DFT results

crystal, space group, case, theory, remark, result
gaseous Cu(PMe3)⁻, -, "in loosely held pieces, anion of: (trimethylphosphine)copper", ωB97M-V//ωB97X-D3(BJ), -, spin multiplicity of the lowest electronic state 1
amorphous Ga-Zn-O with Ga:Zn = 5:1, -, "O atom (bonded to 3 Ga; 3.54 Å from the defect) at an O vacancy (charge 0; the missing O was bonded to 2 Ga and 2 Zn; nearest metals Ga at 1.5 Å, Ga at 1.7 Å, Zn at 2.5 Å, Zn at 2.6 Å and Ga at 3.3 Å)", LAK on r2SCAN geometries, such values missed their lab check; a learned potential made the glass, ¹⁷O C_Q 4.89 MHz
amorphous Ga-Zn-O with Ga:Zn = 2:1, -, "Ga atom (neighbours O at 1.83, 1.86 and 1.87 Å; nearest metal Zn at 2.64 Å; 4.53 Å from the defect) with the most spin in its sphere at an O vacancy holding one H (charge 0; as H on metal; the missing O was bonded to 2 Ga and 1 Zn; nearest metals Ga at 1.9 Å, Ga at 2.0 Å, Zn at 2.1 Å, Ga at 2.6 Å and Zn at 3.1 Å)", LAK on r2SCAN geometries, not checked against measurements; a learned potential made the glass; the isotropic part lacks core polarization; this form is never the stable one in HSE06, a_iso for ⁶⁹Ga 2201 MHz; ⁶⁹Ga principal hyperfine coupling (smallest in magnitude) 2125 MHz; principal ⁶⁹Ga HFCC (middle in magnitude) 2127 MHz; ⁶⁹Ga HFC tensor principal value of greatest magnitude 2350 MHz
diamond cubic silicon, -, "Sb–vacancy complex (Sb_Si–V_Si), spin-polarized, total moment 0 μB at charge state +1 and 1 μB at charge state 0", HISS, the spin is unsure; such values missed their lab check, "Franck–Condon energy E_FC in final charge state +1, from the ground-state geometry of initial charge state 0 0.15 eV; HR factor, q = +1, starting at the q = 0 geometry 7.1; effective phonon energy at charge +1, +1/0 configuration coordinate 22 meV; Franck–Condon energy E_FC in final charge state 0, from the ground-state geometry of initial charge state +1 0.16 eV; HR factor, q = 0, starting at the q = +1 geometry 7.2; effective phonon energy at charge 0, +1/0 configuration coordinate 23 meV"
gas-phase electron-impact dissociative ionization e + Zn(SiH3)2 → Zn(SiH3)⁺ + SiH3 + 2e, -, -, r2SCAN-D4//ωB97X-D3(BJ), not checked against measurements, 0 K thermochemical threshold energy 9.73 eV
gaseous SnCl2(OH), -, name: dichloro(hydroxo)tin, r2SCAN-D4//ωB97X-D3(BJ), not checked against measurements, vertical ionization energy 9.40 eV; IE_ad 8.59 eV; E(neutral) − E(anion) with both at the neutral equilibrium geometry 2.81 eV; EA_adiab 3.67 eV; vertical detachment energy (VDE) of the anion 4.20 eV
clean TiN(100), -, "reaction HfCp(OMe)3 → Hf(C5H5)(OMe)2* + OMe* (HfCp(OMe)3 = (cyclopentadienyl)trimethoxohafnium), cell footprint 1.16 nm², gas pressure set to 10 Pa", transition-state theory on rev-vdW-DF2//r2SCAN+rVV10, "this method missed its lab check on sticking probabilities; crowded by its periodic images; the product can fall back, so it assumes a further step that takes 1 s", "lg(r_net / s⁻¹) per site, competing pathways excluded, T = 150 °C -6.7; lg(r_net / s⁻¹) per site, competing pathways excluded, T = 250 °C -5.3; lg(r_net / s⁻¹) per site, competing pathways excluded, T = 350 °C -4.3; lg(r_net / s⁻¹) per site, competing pathways excluded, T = 450 °C -3.6"
the gas-phase reaction AsMe2(SH) → AsMe2 + SH, -, -, PBE0-D3(BJ), -, "As-S bond distance to the departing ligand in the reactant complex 2.252 Å; total Mayer-Wiberg bond order to the leaving ligand 0.96; relaxed force constant of the dissociating bond 197 N/m; Σq_Bader over the atoms of the leaving ligand, reactant state -0.36 e; electronic dissociation energy to frozen fragments 283 kJ mol⁻¹"
the second intermediate in the aqueous cleavage of the Si-Ge bond of Si(GeH3)2F-GeH3 (a cluster model of SiGe) by HF2⁻, -, "3 further explicit waters, etchant at 1 mol/L, associative path; at this point: with the bond broken and a new group on the center", ωB97M-V/SMD//B3LYP-D4, -, central Si atomic charge (IAO) 1.19 e; net atomic charge of the leaving Ge from IAO population analysis -0.40 e
"(Ca, Ge)-codoped w-GaN with Ca on 16.7% and Ge on 16.7% of cation sites", -, "stress-free, single Ga32Ca8Ge8N48 special quasirandom structure, collective polarization reversal through the hexagonal-BN-like intermediate", HSE06 on r2SCAN+rVV10 geometries, -, calculated VBM–CBM gap (at the transition state) 1.91 eV
W, Pm-3n, Co migration by the interstitial mechanism, r2SCAN meta-GGA, -, Bader charge of Co in the lowest-energy configuration -0.86 e; magnetic moment of Co in the lowest-energy state 0.73 Bohr magnetons; relaxation volume in the lowest-energy state 14.8 Å3; minimum Co-W distance in the ground state 2.20 Å
reaction Ti(cyclo[CCHCHCHCH])Cl3* → TiCl3* + cyclo[CCHCHCHCH]* on Al-terminated γ-TiAl(110), -, -, r2SCAN+rVV10//rev-vdW-DF2, this method puts whole depositions too far uphill; the energy of spin polarization is rev-vdW-DF2's; the slab's lower magnetic state isn't used, energy of reaction with all species adsorbed separately 0.52 eV
boron carbide, No. 8, interstitial Mo, HSE06 hybrid DFT, a lower state may be missing; this method missed its lab check, upper limit of the stable charge-state range 2 e; q_min (lowest stable charge state) -2 e
aluminum nitride, No. 186, "wurtzite, (0001)[1-100] shear, all other stress components relaxed", r2SCAN meta-GGA, -, shear stress based on instantaneous area at a shear strain γ of 1.4% 1.74 GPa; shear stress based on instantaneous area at a shear strain γ of 3.5% 4.31 GPa; shear stress based on instantaneous area at a shear strain γ of 7% 8.40 GPa; shear stress based on instantaneous area at a shear strain γ of 10.5% 12.1 GPa; shear stress based on instantaneous area at a shear strain γ of 14% 15.3 GPa; shear stress based on instantaneous area at a shear strain γ of 17.5% 17.9 GPa
amorphous 3:1:2 indium-gallium-zinc oxide, -, "Zn atom (bonded to 4 O at 1.91 to 2.05 Å), undefected host, quenched structure no. 4", r2SCAN meta-GGA, such values missed their lab check; a learned potential made the glass, ⁶⁷Zn quadrupolar coupling constant C_Q -18.1 MHz; EFG tensor asymmetry 0.58
gas-phase dissociative ionization e⁻ + SnCpCl3 → SnCl3 + Cp⁺ + 2 e⁻, -, -, PBE0-D3(BJ)//ωB97X-D3(BJ), not checked against measurements, 0 K thermochemical threshold energy 10.37 eV